MoCl5 adsorbate on a bare m-HfO2(001) slab, not dissociated, surface concentration 0.95E14 cm-2 / r2SCAN+rVV10 (remark: the surface is metastable, as it has a lower form) / d_min(Cl_ads-Hf_surf): 2.75 Å / d_min(Mo_ads-O_surf): 1.78 Å / largest adsorption-induced change in Mo-Cl bond length: 0.266 Å
gas-phase silylation reaction HfF4 + Si2Cl6 → Hf(SiCl3)F3 + SiCl3F / ωB97M-V//ωB97X-D3(BJ) (remark: not checked against measurements; an atom bridges the metal and another atom in the product) / reaction enthalpy ΔH_r (298 K): 68.7 kJ mol⁻¹ / ΔG_r at 1 bar and 100 °C: 59.2 kJ mol⁻¹ / ΔG_r at 1 bar and 200 °C: 56.5 kJ mol⁻¹ / ΔG_r at 1 bar and 300 °C: 53.9 kJ mol⁻¹ / ΔG_r at 1 bar and 400 °C: 51.2 kJ mol⁻¹
AlSb (F-43m), recoiling Al atom, bonded to 4 Sb, 144-atom cell at 0 K, kicked along [-1 -0.72 0.65], 11° from pointing at a bonded neighbour, on a line that passes 0.5 Å from the Sb atom 2.6 Å ahead, one trajectory after a recoil of 18.8 eV / PBEsol on r2SCAN geometries (remark: not checked against measurements) / trajectory maximum of E_pot − E_pot(perfect crystal): 14.36 eV
Zn replacing Hf near the interface of an amorphous HfO2 layer on amorphous InGa3Zn2O8, 6-coordinated site (all O) in amorphous HfO2, 1.7 Å away from interface 1 / HISS (remark: one site in one model; a metastable level in HSE06; involves a charge at which the stack's own anions bond to each other; not converged with the cell's size; the same calculation in HSE06 missed its lab check) / (0/-1) charge transition level above the a-InGa3Zn2O8 VBM: 3.15 eV
tetragonal (P42/nmc) HfO2 with Ba on 6.25% of the cation sites and compensating vacancies on 3.12% of the O sites, clamped to the polar phase's (001) plane at -2% biaxial strain, in its own lowest orientation, one quasi-random Hf30Ba2O62 cell / r2SCAN+rVV10 (remark: the tetragonal cell is distorted, and is tetragonal only on average) / average dynamical charge of Ba, Born (transverse): 2.85 e / average dynamical charge of Hf, Born (transverse): 5.19 e / average dynamical charge of O, Born (transverse): -2.60 e
gas-phase dissociative electron attachment e⁻ + TaCl3(OMe) → TaCl2(OMe)⁻ + Cl / CCSD(T)//ωB97X-D3(BJ) (remark: not checked against measurements) / thermodynamic energy threshold E_thr at 0 K: 3.33 eV
amorphous In-Ga-Zn oxide (In:Ga:Zn = 1:3:6), In atom (with a share of the trapped electrons; neighbours O at 2.16, 2.19, 2.24 and 2.27 Å; nearest metal In at 2.84 Å; 2.75 Å from the defect) at interstitial H (charge -1; as a hydroxyl; nearest metals Zn at 2.5 Å, Zn at 2.6 Å, In at 2.7 Å, In at 2.8 Å and In at 3.1 Å) / r2SCAN (remark: a learned potential made the glass; metals trap two of the electrons, and in HSE06 such forms are almost never as stable as charge +1) / increase in s-electron count within the atomic sphere relative to the same atom without the defect: 0.14
loss of one O atom from adsorbed CCHCHCHO to the Pt(111) surface, leaving CHCHCHC* and O* / r2SCAN+rVV10//rev-vdW-DF2 (remark: not checked against measurements) / reaction energy at infinite separation of the adsorbed species: 0.41 eV